r²SCAN ΔSCF on r²SCAN+rVV10 geometries run on OH-terminated α-cristobalite SiO2(101) bearing 4.9 single Si–OH groups per square nanometer, surface O atom (bonded to H and Si, and to Ga of the adsorbate; level with the adsorbate-free surface's top heavy atom) beside the adsorbed product of the step Ga-O-H* + HfCl4 → Ga-O-HfCl3* + HCl (earlier: GaMe3 binds at O-H and loses Me as CH4, then H2O replaces the grafted group's Me with OH, releasing CH4 (twice)), surface coverage 0.61 nm⁻² (remark: its lab check passed, but had no case like this; the product may have lower forms) finished: EB(O 1s) (adsorbate-free surface E_vac = 0, calibrated to one experimental line) = 539.93 eV, ΔBE(O 1s) vs. the substrate peak = 1.96 eV, initial-state term of ΔEB(O 1s) relative to the substrate line = 1.76 eV, final-state term of ΔEB(O 1s) relative to the substrate peak = 0.20 eV
optB88-vdW//rev-vdW-DF2 run on CH3C(O)O* → CH2C(O)O* + H* on Mo(321) (remark: not checked against measurements) finished: reaction energy relative to isolated adsorbed species, without coadsorbate interactions = -0.15 eV
PBEsol run on Ru [P63/mmc], uniaxial tension along [2-1-10] superimposed on a constant hydrostatic tensile stress of 2 GPa, other stress components relaxed, stress and strain relative to the hydrostatic state finished: Cauchy stress at 1% tensile strain = 4.93 GPa, Cauchy stress at 2.5% tensile strain = 11.5 GPa, Cauchy stress at 5% tensile strain = 20.6 GPa, Cauchy stress at 7.5% tensile strain = 26.8 GPa, Cauchy stress at 10% tensile strain = 30.5 GPa, Cauchy stress at 12.5% tensile strain = 31.4 GPa
HSE06 on r²SCAN geometries run on In-Ga-Zn oxide (amorphous, 1:1:4 metal atomic ratio), Ga atom (neighbours O at 1.82, 1.84, 1.87 and 1.93 Å; nearest metal Zn at 2.98 Å; 4.17 Å from the defect) at an O vacancy (charge +1; the missing O was bonded to 1 In, 1 Ga and 1 Zn; nearest metals Ga at 1.7 Å, In at 2.1 Å, Zn at 2.4 Å, In at 3.5 Å and In at 3.5 Å) (remark: a learned potential made the glass; it may ionize in a larger cell; this form is never the stable one in HSE06) finished: s-orbital spin population in the atom's PAW sphere = 0.003 electrons, α minus β p-electron population in the atom's PAW sphere = 0.003 electrons, d contribution to the atomic spin moment inside the PAW sphere = 0.001 electrons
LAK on r²SCAN geometries run on amorphous InGaZnO4 of low density (4.75 g/cm³), O atom (bonded to 1 In, 1 Ga and 1 Zn; 3.74 Å from the defect) at an O vacancy (charge +2; the missing O was bonded to 1 In, 1 Ga and 1 Zn; nearest metals Zn at 1.7 Å, In at 2.3 Å, Ga at 2.3 Å, Ga at 3.3 Å and Zn at 3.5 Å) (remark: such values missed their lab check; a learned potential made the glass) finished: nuclear quadrupole coupling constant C_Q of ¹⁷O = 4.28 MHz
LAK ΔSCF on r²SCAN geometries run on Ga2O3 with an amorphous structure, O atom (neighbours Ga at 1.86 Å (which has 5 O), Ga at 1.90 Å (5 O), Ga at 1.91 Å (4 O)), defect-free, melt-quenched sample 1 (remark: not checked against measurements; a learned potential made the glass) finished: core-electron binding energy shift ΔCEBE of O 1s from the O mean in the defect-free film = -0.10 eV
transition-state theory on rev-vdW-DF2//r²SCAN+rVV10 run on OH-terminated amorphous HfO2 (6.7 OH nm⁻²), reaction O-H* + Hf(MeCp)2Me(OMe) → O-Hf(MeCp)2Me* + MeOH (Hf(MeCp)2Me(OMe) = methoxo(methyl)bis(methylcyclopentadienyl)hafnium) at a full inhibitor layer of (dimethylamino)trimethylsilane (bound by SiMe3(NMe2) + H* → SiC3H9* + C2H7N; 2.5 per nm²), in-plane cell area 1.19 nm², pressure of the gas 10 Pa (remark: not checked against measurements; a surface atom is drawn up, over an unknown barrier; an unconfirmed saddle; one patch of a glass that a learned potential made; with estimated vibrations) finished: common logarithm of the net per-site reaction rate in s⁻¹ at 150 °C, competition from other reactions ignored = -24.5, common logarithm of the net per-site reaction rate in s⁻¹ at 250 °C, competition from other reactions ignored = -20.6, common logarithm of the net per-site reaction rate in s⁻¹ at 350 °C, competition from other reactions ignored = -17.9
RPBE ΔSCF on r²SCAN+rVV10 geometries run on (111) face of TiN with a full O adlayer, one-third H-capped, occupying the positions of the missing next N layer, C atom (in C6H20N3Sn, which has no bond to the surface; bonded to 3 H and N; one of 6 alike) of reacted Sn(NMe2)4 (split into C6H20N3Sn (with H2 from the slab, with no bond to the surface) and C2H7N (with H from the slab, with no bond to the surface)), surface coverage 1.08 nm⁻² (remark: not checked against measurements; an idealized termination; other products may be lower; the hole is probably overscreened in this small cell) finished: C 1s binding energy shift with respect to C bound to 3 H and one N in gas-phase TDMASn after adding the work function of the adsorbate-free surface = -0.99 eV